{"formula": "barium rhodium palladium antimonide BaRhPdSb₂", "sg": "P4/nmm, tetragonal", "case": "(100) face, 4.7 Å thick film", "xc": "HSE06", "E_vac − E_F [eV]": 3.40}
{"formula": "CuF₆Sb", "sg": "P3̄1c, trigonal", "case": "Ni replacing Cu, substituted fraction x = 1/6", "xc": "HSE06", "M_tot per cell [μ_B]": 1.988, "maximum atom-resolved spin moment [μ_B]": 1.811}